Simulation summary

optB88-vdW//r2SCAN+rVV10 predicts that the reaction RuO4 → RuO3* + O* at a full inhibitor layer of butylamine (bound by BuNH2 → C4H10N* + ½ H2; 6.1 per nm²), less one molecule per cell, on bare Cu(111) (1.48 nm² cell) (remark: not checked against measurements) has a reaction energy (from the separated reactants to the adsorbed products) of -2.11 eV.
B3LYP-D4/C-PCM with no outer waters gives [Hg(NH3)6]²⁺ in aqueous solution (six-coordinate octahedral, total spin 0) a highest harmonic wavenumber of 3586 cm-1.
r2SCAN+rVV10 predicts that one H2O molecule in a-SiN:H ([H] = 20 at.%, cell composition Si44N62H26) (bottleneck aperture in one simulation box, ringed by 9 Si and 9 N atoms, centered 1.7 Å from the closest atom of the empty glass, 1.36 Å H-to-H closest contact) (remark: not checked against measurements; the glass is a bond-switching model; for the intact gas, which may also react with the glass) has a barrier to permeation (highest point of the easiest path through the glass, relative to the free gas) of 0.25 eV, a barrier to diffusion (highest point of the easiest path through the glass, relative to the lowest site) of 0.97 eV and a zero-point correction to the barrier to permeation of 0.11 eV.
HSE06 hybrid DFT gives V_O defect in the interface region of a-HfO2 on a-In2O3 (1.0 Å into the amorphous HfO2 from interface 1, total charge 0, reaction: the O vacancy + H2 → 2 H on its cations) (remark: one path at one site in one model; an end point may not be fully relaxed; may include a change elsewhere in the stack; the path dips below its start; not checked against measurements) an energy of the initial state relative to the neutral site alone and H2 in the gas of 0.88 eV.
r2SCAN+rVV10 gives the reaction C3H7Cl2OSi* + H2 → C3H8Cl2OSi + H* at a full inhibitor layer of trichloro(propyl)silane (bound by Si(nPr)Cl3 + H* → SiC3H7Cl2* + HCl; 2.7 per nm²) on amorphous Al2O3 with 7.2×10¹⁴ OH/cm² (lateral cell area: 1.11 nm²) (remark: one patch of a glass that a learned potential made; the slab has a lower form) a Bader charge of the reacting Al atom at the transition state of 2.57 e and a Bader charge of the reacting O atom at the transition state of -1.53 e.
B2GP-PLYP-D3(BJ)//ωB97X-D3(BJ) predicts that the gas-phase dissociative electron attachment e⁻ + Ge(SiH3)2 → Ge(SiH3)⁻ + SiH3 (remark: not checked against measurements) has a thermochemical threshold energy at 0 K of 0.92 eV.
PBEsol on HSE06 geometries gives a defect pair of substitutional phosphorus on the silicon site and interstitial fluorine (P_Si–F_i) in quartz (silica) in No. 154 (charge +1, spin 1/2, about C1 symmetry, nucleus: F with 1 Si at 1.64 Å, part of the defect, 3.49 Å from the atom with the most spin) (remark: HSE06, which gave the structure, may spread the hole too far; in a test radical the isotropic part was over 25% off the all-electron value) an isotropic ¹⁹F hyperfine coupling a of -5.05 MHz and an axial ¹⁹F hyperfine coupling b (A∥ = a + 2b) of 42.0 MHz.
transition-state theory on rev-vdW-DF2//r2SCAN+rVV10 predicts that B2H6 adsorbed on bare Si(100) in the p(2×2) buckled-dimer reconstruction (1.18 nm² supercell, gas pressure 10 Pa) (remark: this method missed its lab check on desorption) has a log10 of the equilibrium fractional coverage by the intact molecule, ignoring reactions (250 °C) of -7.8.
PBEsol (partly with r2SCAN force constants) + T-matrix and Boltzmann transport predicts that substitutional cobalt on the aluminum site (Co_Al) in zinc-blende aluminum phosphide in No. 216 (charge state -1, 3 unpaired electrons, free-carrier scattering neglected, defect concentration 1 × 10²⁰ cm⁻³) (remark: the same calculation in r2SCAN missed its lab check on dopants that give free carriers; leaves out scattering by the defect's spin or reorientation) has a mean phonon-defect scattering rate from the mass change alone (1 THz) of 0.065 ns⁻¹, a mean phonon-defect scattering rate from the mass change alone (1.5 THz) of 0.42 ns⁻¹, a mean phonon-defect scattering rate from the mass change alone (2 THz) of 2.0 ns⁻¹, a mean phonon-defect scattering rate from the mass change alone (3 THz) of 41 ns⁻¹, a mean phonon-defect scattering rate from the mass change alone (4 THz) of 37 ns⁻¹ and a mean phonon-defect scattering rate from the mass change alone (6 THz) of 21 ns⁻¹.
DFT (PBEsol) predicts that layered hexagonal ZnO, held flat (wz (0001) in-plane lattice, ε_∥ = -3%) (remark: not checked against measurements) has an energy relative to the wurtzite film of 442.9 meV per formula unit.
r2SCAN meta-GGA gives N on Se's site in 2H-WSe2 in P63/mmc (2H polytype, at the measured lattice, charge -1) a Bader charge of W (mean over 3 atoms 2.0 Å from the defect's centre) of 1.31 e, a Bader charge of Se (one atom 2.9 Å from the defect's centre) of -0.54 e, a Bader charge of Se (mean over 6 atoms 3.3 Å from the defect's centre) of -0.57 e, a Bader charge of W (mean over 3 atoms 3.9 Å from the defect's centre) of 1.10 e and a Bader charge of Se (mean over 3 atoms 4.2 Å from the defect's centre) of -0.57 e.
r2SCAN+rVV10 predicts that the (100) surface of non-polar orthorhombic (Pbcn) ZrO2 (with water at a chemical potential of -1.0 eV from a free molecule's energy at 0 K, lowest termination found) (remark: not checked against measurements; the Pbcn crystal isn't quite a minimum) has a water coverage of 6.9 H2O per nm².
r2SCAN meta-GGA predicts that polar orthorhombic (Pca21) Hf0.5Zr0.5O2 with Dy on 18.8% of the cation sites and compensating vacancies on 4.69% of the O sites (stress-free, one quasi-random Hf13Zr13Dy6O61 cell, single domain, axis 1 the long one and 3 along the polarization as counted from fluorite) (remark: not checked against measurements; the polar phase is strongly distorted; a more distorted form of the stress-free polar phase is lower) has a piezoelectric constant e31 of 0.08 C/m², a piezoelectric constant e32 of -0.44 C/m², a piezoelectric constant e15 of 0.07 C/m² and a piezoelectric constant e24 of 0.50 C/m².
rev-vdW-DF2 gives Al(CH3)3 adsorbed on Mo(110) precovered with 5.3 Br per nm² (1.12 nm² cell) (remark: the layer rearranges into a higher form than its reference, and a lower one may exist; an adsorbed state may be short-lived) a shortest bond from adsorbate Al to surface Mo of 2.70 Å, a shortest bond from adsorbate C to surface Mo of 2.42 Å and a longest Al-C bond length within the adsorbate of 2.07 Å.
a collision-limit estimate on ωB97M-V//PBE0-D3(BJ) predicts that the gas-phase reaction GeH2F2 → GeH2F + F (remark: not checked against measurements) has a log10 of an upper bound on the high-pressure rate constant in s⁻¹ (200 °C) of -41.4, a log10 of an upper bound on the high-pressure rate constant in s⁻¹ (300 °C) of -31.1 and a log10 of an upper bound on the high-pressure rate constant in s⁻¹ (400 °C) of -23.9.
r2SCAN meta-GGA gives a Ga atom (bonded to 4 O at 1.80 to 1.93 Å) in amorphous GaZnO_x (Ga/Zn = 1/1) (quenched, defect-free, sample ID 2) (remark: such values missed their lab check; a learned potential made the glass) a quadrupole coupling C_Q of ⁷¹Ga of 18.8 MHz and a field-gradient asymmetry η of 0.72.
transition-state theory on ωB97M-V//r2SCAN+rVV10 with a CCSD(T) cluster correction predicts that the etch step (*N)2(*NH)SiF + HF(g) + H2O(g) → (*N)(*NH)SiF2 + *NH + H2O(g) (HF breaking the Si-N back bond (to *N), with H2O as the proton's relay) on β-Si3N4(0001) with 6.0 OH and 6.0 NH per nm² (1.50 nm² cell) (remark: r2SCAN+rVV10 missed its lab check on barriers; the surface is metastable, as it has a lower form) has a log10 of the rate constant of crossing the barrier in s⁻¹ (from the adsorbed state, 25 °C) of -12.1, a log10 of the rate constant of crossing the barrier in s⁻¹ (from the adsorbed state, 250 °C) of -2.1 and a log10 of the rate constant of crossing the barrier in s⁻¹ (from the adsorbed state, 600 °C) of 3.1.
HSE06 on r2SCAN geometries gives an In atom (bonded to 4 O and 1 H; to 6 O without the defect; 2.12 Å from the defect) at an O vacancy holding one H (charge +1; as H on metal; the missing O was bonded to 3 In; nearest metals In at 1.8 Å, In at 2.1 Å, In at 3.5 Å, In at 3.6 Å and In at 3.6 Å) in amorphous In-Zn oxide (In:Zn = 2:1) (remark: such values missed their lab check, which had only other elements; a learned potential made the glass; includes a lasting rearrangement of the glass) a quadrupole coupling C_Q of ¹¹⁵In of -226 MHz.
r2SCAN + Landauer transport gives the Σ17 (410)[001] symmetric tilt grain boundary in rock-salt ZrN (remark: this method missed its lab check on pure metals' clean boundaries; its magnetic state is unsure; may not be converged) a specific resistance of one spin channel alone (spin up) of 2.47 fΩ m² and a specific resistance of one spin channel alone (spin down) of 2.47 fΩ m².
HSE06 hybrid DFT predicts that substitutional nitrogen on the oxygen site (N_O) in rutile tin dioxide (charge +2, spin 1/2, about C1 symmetry, nucleus: Sn with 5 O at 1.94 to 2.44 Å and 1 N at 2.06 Å, 2.06 Å from the atom with the most spin) (remark: this charge is never the stable one; the isotropic part lacks core polarization) has an isotropic ¹¹⁹Sn hyperfine coupling a of 333 MHz and an axial ¹¹⁹Sn hyperfine coupling b (A∥ = a + 2b) of 4.47 MHz.
RPBE ΔSCF on r2SCAN+rVV10 geometries gives a surface Ni atom (bonded to 5 Si, and to As of the adsorbate; 0.1 Å below the adsorbate-free surface's top heavy atom) beside reacted AsH3 (split into AsH (on Ni and Si) and 2 × H (on Si)) on clean (010) face of orthorhombic NiSi (Pnma, shortest axis b) (0.89 nm⁻² coverage) (remark: its lab check passed, but had no case like this; the thin slab distorts; the surface is metastable, as it has a lower form; its calibration, in a metal, may not carry over; other products may be lower) a core-level Ni 2p3/2 binding energy (from the Fermi level, calibrated to one measured line) of 853.13 eV.
DFT (PBEsol) predicts that layered hexagonal GaN doped with 33.3 cat% Sc, held flat (epitaxially strained to the (0001) plane of the wurtzite phase at 0% biaxial strain, single Ga32Sc16N48 SQS) (remark: not checked against measurements) has an energy relative to the wurtzite film of 300.1 meV per formula unit.
HSE06 (partly with r2SCAN force constants) + T-matrix and Boltzmann transport predicts that Ge on Mg's site in MgO in Fm-3m (neutral, 1e20 defects/cm³) (remark: the same calculation in r2SCAN missed its lab check) has a mean phonon-defect scattering rate (2 THz) of 0.61 ns⁻¹, a mean phonon-defect scattering rate (3 THz) of 6.3 ns⁻¹, a mean phonon-defect scattering rate (4 THz) of 150 ns⁻¹, a mean phonon-defect scattering rate (6 THz) of 94 ns⁻¹, a mean phonon-defect scattering rate (8 THz) of 99 ns⁻¹ and a mean phonon-defect scattering rate (12 THz) of 140 ns⁻¹.
CCSD(T)//PBE0-D3(BJ) predicts that the gas-phase reaction ZrF2(OH)2 → ZrF2(OH) + OH (remark: not checked against measurements) has a bond dissociation enthalpy at 298 K of 533.7 kJ/mol.
ωB97M-V/SMD//B3LYP-D4 gives Al-O bond breaking by HCl(aq) in Al2O3 modeled as an AlF2(H2O)-OAl(OH)2(H2O) cluster (extra explicit H2O: 3, etchant: 1 mol/L, preassociated, pathway: metal binds incoming ligand first) (remark: this method missed its lab check; the metal has fewer neighbors than in many solids, so may react far more easily than its film; the metal may hold too few waters; ωB97M-V's barriers on metals are below measured ones; forms with a further bridge, which can be much lower, were left out) a gas-phase electronic part of the Gibbs energy barrier at 25 °C of 44.4 kJ/mol, a continuum solvation part of the Gibbs energy barrier at 25 °C of -3.9 kJ/mol, a zero-point part of the Gibbs energy barrier at 25 °C of 1.5 kJ/mol, a thermal enthalpy part of the Gibbs energy barrier at 25 °C of -2.1 kJ/mol and an entropic (-TΔS) part of the Gibbs energy barrier at 25 °C of 4.8 kJ/mol.
rev-vdW-DF2 predicts that one copper atom incorporated in delta-phase Ni2Si at the silicon lattice site 3.1 Å below the (100) surface terminated by nickel (axes chosen so that b < a < c) (remark: this method missed its lab check on pure metals; the clean slab may be magnetic) has a substitution energy (Cu taken from solid Cu, Si returned to solid Si) of 1.88 eV.
ωB97M(2)//PBE0-D3(BJ) gives the gas-phase reaction Zn(NEtMe)2 + H2O → Zn(NEtMe)(OH) + HNEtMe (remark: not checked against measurements; the saddle lies below the separated products; the reactants first form a complex; the barrier from the reactants' complex may be much higher) an activation enthalpy at 298 K (one step, from separated reactants) of -25.3 kJ/mol.
RPBE on rescaled r2SCAN geometries predicts that a free-standing 0.63 nm thick (100) film of tungsten in No. 229 (thickness of 4 atomic planes) (remark: this method missed its lab check on elements' work functions) has a work function of 3.94 eV.
r2SCAN with HSE06 band edges predicts that substitutional cerium on the aluminum site (Ce_Al) in w-aluminum nitride (remark: not checked against measurements) has a highest stable charge of 1 e and a lowest stable charge of -1 e.
RPBE on r2SCAN geometries predicts that Sb on Ta's site in amorphous Ta2N (mean over sites) (remark: not checked against measurements; a learned potential made the glass; only 1 site gave a value; sites were chosen for an easy hop of the host's atom) has a barrier to hop into a neighbouring Ta vacancy of 1.74 eV.
a collision-limit estimate on r2SCAN-D4//PBE0-D3(BJ) gives the gas-phase reaction AlF3(NHMe2) → AlF3 + HNMe2 (remark: not checked against measurements) a log10 of an upper bound on the high-pressure rate constant in s⁻¹ (200 °C) of -2.8, a log10 of an upper bound on the high-pressure rate constant in s⁻¹ (300 °C) of 0.8 and a log10 of an upper bound on the high-pressure rate constant in s⁻¹ (400 °C) of 3.4.
ωB97M-V/SMD//B3LYP-D4 predicts that the first intermediate in the aqueous oxidation of the Ga-P bond of GaCl2(H2O)-PH2 (a cluster model of GaP) by H2O2 (3 further explicit waters, etchant at 1 mol/L, multistep oxidation; at this point: with the bond whole and no new group other than water on the metal after the oxidant has split) has a Ga-P Wiberg bond order (bond to the leaving group) of 0.76, an intrinsic atomic orbital charge on the central Ga of 0.80 e and an intrinsic atomic orbital charge on the leaving P of 0.94 e.